Computed values

r2SCAN meta-GGA predicts that YbAgO2 in R-3m (at 600 K) has a phononic part of the thermal conductivity of 5.5 W/mK, an isotopically pure lattice thermal conductivity of 5.5 W/mK, a phonon thermal conductivity for a grain size of 100 nm of 4.2 W/mK, a lattice thermal diffusivity of 2.2 mm²/s, a volumetric heat capacity at constant volume of 2.50 MJ/(m³ K) and a heat-capacity-weighted anharmonic phonon linewidth as a percentage of frequency of 5.6.
r2SCAN meta-GGA predicts that MgZnPdO<sub>4</sub> in #74 has a hole Fröhlich coupling constant of 1.94, a binding energy of the hole polaron of 109 meV, a hole polaron effective mass of 3.3 mₑ and an effective LO phonon energy ħω_LO of 54 meV.